Simulation summary

tetragonal YRu2AlSi (I4mm) / DFT (PBEsol) (remark: without LO-TO splitting) / ω_max(Γ): 409 cm⁻¹
HgGaAlS3Se (P1), -3% biaxial strain in the (010) plane, other dimensions held / DFT (PBEsol) (remark: without LO-TO splitting) / ω_max(Γ): 453 cm⁻¹
triclinic C2F6O3 (P-1) / HSE06+D3(BJ) (remark: without LO-TO splitting) / ω_max(Γ): 1321 cm⁻¹
orthorhombic LaYPt2 (Amm2), +1.6% (001) biaxial strain, out-of-plane dimension fixed / MACE-MPA-0 (machine-learned potential) (remark: without LO-TO splitting) / ω_max(Γ): 125 cm⁻¹
tetragonal Mg2GeTe4 (I-42m) / MACE-MPA-0 (machine-learned potential) (remark: without LO-TO splitting) / ω_max(Γ): 230 cm⁻¹
tetragonal CaMgIn (P4/nmm), at 1 GPa / DFT (PBEsol) (remark: without LO-TO splitting) / ω_max(Γ): 247 cm⁻¹
tetragonal CaCuGaAl2 (I4mm) / DFT (PBEsol) (remark: without LO-TO splitting) / ω_max(Γ): 295 cm⁻¹
SrCo2Ge2 (I4/mmm) / HSE06 hybrid DFT (remark: without LO-TO splitting) / ω_max(Γ): 307 cm⁻¹
tetragonal LaFeGe3 (I4mm), -2.25% biaxial strain parallel to (001) / DFT (PBEsol) (remark: without LO-TO splitting) / ω_max(Γ): 323 cm⁻¹
monoclinic HfSi4C3Ge2 (Cm) / r2SCAN meta-GGA (remark: without LO-TO splitting) / ω_max(Γ): 830 cm⁻¹
tetragonal Nb2AlMo (P4/mmm) / MACE-MPA-0 (machine-learned potential) (remark: without LO-TO splitting) / ω_max(Γ): 293 cm⁻¹
trigonal LiInTe2 (lithium indium ditelluride) (P-3m1), at 4 GPa / MACE-MPA-0 (machine-learned potential) (remark: without LO-TO splitting) / ω_max(Γ): 264 cm⁻¹
Nb2TaMo (Pmmm) / DFT (PBEsol) (remark: without LO-TO splitting) / ω_max(Γ): 238 cm⁻¹
cubic NbIrPb (F-43m) / DFT-LDA (remark: without LO-TO splitting) / ω_max(Γ): 186 cm⁻¹
trigonal Sn2BO3Br (P321) / r2SCAN meta-GGA (remark: without LO-TO splitting) / ω_max(Γ): 1194 cm⁻¹
cubic TiFeCoSi (F-43m), -0.75% biaxial strain parallel to (001) / MACE-MPA-0 (machine-learned potential) (remark: without LO-TO splitting) / ω_max(Γ): 357 cm⁻¹
monoclinic ordered In0.8Al0.2As0.6Sb0.4 (Cm) / SevenNet-l3i5+D3(BJ) (machine-learned potential) (remark: without LO-TO splitting) / ω_max(Γ): 332 cm⁻¹
triclinic WOCl4 (tungsten tetrachloride oxide) (P-1) / rVV10 (remark: without LO-TO splitting) / ω_max(Γ): 991 cm⁻¹
rhombohedral ordered Sn0.6Si0.3Ge0.1 (R3m), -1% [11-20] uniaxial strain / DFT (PBEsol) (remark: without LO-TO splitting) / ω_max(Γ): 356 cm⁻¹
NaCl-type magnesium selenide / DFT (PBEsol) (remark: without LO-TO splitting) / ω_max(Γ): 190 cm⁻¹
TaNbAsP (Pc) / r2SCAN meta-GGA (remark: without LO-TO splitting) / ω_max(Γ): 376 cm⁻¹
orthorhombic LaZn2GaAl (Imm2) / DFT (PBEsol) (remark: without LO-TO splitting) / ω_max(Γ): 270 cm⁻¹
cubic Rb2CaMgF6 (Fm-3m), at 4.5 GPa / DFT (PBEsol) (remark: without LO-TO splitting) / ω_max(Γ): 520 cm⁻¹
hexagonal TiSn (P63/mmc), in the TiGe lattice / HISS (remark: without LO-TO splitting) / ω_max(Γ): 380 cm⁻¹